Calculated properties

With DFT-r2SCAN, we obtain for an O atom (bonded to 1 In and 2 Ga; 2.95 Å from the defect) at an O vacancy (charge 0; the missing O was bonded to 3 In and 1 Ga; nearest metals Ga at 1.8 Å, In at 2.0 Å, In at 2.3 Å, In at 2.6 Å and Ga at 3.6 Å) in InGaZnO4 in the amorphous phase (remark: not checked against measurements; a learned potential made the glass; it may ionize in a larger cell; with the core hole its sign may differ) an O 1s binding energy shift in the initial-state approximation, relative to the O mean in the pristine film of 0.36 eV and an initial-state O 1s core-level binding energy shift relative to the same atom in the defect-free structure of 0.07 eV.